Simulation summary

crystal, symmetry, experiment, functional, E_f [eV/atom]
NaBe2F5, Cc, -, r²SCAN, -3.36
TiBaK2S4, I-42m, -, r2SCAN+rVV10, -1.76
Mg3Tm, R-3m, -, PBE, -0.03
CuLaBa2Se4, Cmc21, -, r2SCAN+rVV10, -1.96
CoNb3, Pm-3n, -, r²SCAN, -0.01
Th2BaRaO6, Fm-3m, -, HSE06, -3.34
NiMg8Ce, P4/m, -, r²SCAN, 0.01
rock-salt RbI, Fm-3m, "formation enthalpy -1.73 eV/atom (B1, 298.15 K)", HSE06, -1.65
In5CoCe, P4/mmm, -, r²SCAN, -0.33
CrAl2ScO6, R3, -, r2SCAN+U, -3.22
HfBr4, P2/c, "HfBr4 (cubic, Pa-3): formation enthalpy -766.1 kJ/mol (298 K)", r2SCAN+rVV10, -1.57
ordered Cs0.5K0.5H, I41/amd, -, r2SCAN+rVV10, -0.28
BeMgP2O7, P1, -, HSE06, -2.56
NiGd2SiI, P63mc, -, r2SCAN+rVV10, -1.07
Ga2Cu4La, I4/mmm, -, r²SCAN, -0.25
BiSm2, P-62m, -, r²SCAN, -0.78
half-Heusler GaLiSi, -, -, PBE, -0.17
Ru2Re2CaB4, P-4, -, PBE, -0.30
AcBC2N2, P-1, -, r²SCAN, -0.63
BiCaRb, P4/nmm, -, r²SCAN, -0.89
NiCsO2, Pna21, -, r2SCAN+U, -1.16
HfMgBi2O6, R3, -, r²SCAN, -2.35
Er4Ba3O9, R32, -, HSE06, -3.33
Bi2CoFeO6, P4mm, -, r2SCAN+U, -1.40